First-principles data

MgPt2In intermetallic (space group No. 225) by mBEEF -> formation energy -0.72 eV per atom